DFT results

Ba3N2O2(OH)4 (P-1) | HSE06+D3 | theoretical VBM–CBM gap 4.6 eV
cubic BAs (F-43m), (1 1 0) face | r2SCAN meta-GGA | ionization potential 5.3 eV
K2Na2Se3S3 (P21) | r²SCAN+rVV10 | net magnetic moment μ 0.0 μB per atom
HfSnS3 (Pnma) | r²SCAN+rVV10 | formation energy from the elements -1.3 eV atom⁻¹